| compound | system | functional | remark | migration barrier of the Ag_Cu–V_Cu complex in the [-101] direction [eV] | migration barrier of the Ag_Cu–V_Cu complex in the [1-21] direction [eV] | migration energy of the Ag interstitial or interstitialcy along [-101] [eV] | migration energy of the Ag interstitial or interstitialcy along [1-21] [eV] |
|---|---|---|---|---|---|---|---|
| Ag diffusion along the coincidence-site-lattice interface between Cu(111) and O-terminated α-quartz SiO2(0001) | 4:1 lattice match, 0° rotation, strains of 2.8% and 2.8% in SiO2 | DFT (PBEsol) | the same calculation in r2SCAN missed its lab check; an idealized interface | 1.49 | 1.49 | 1.51 | 1.51 |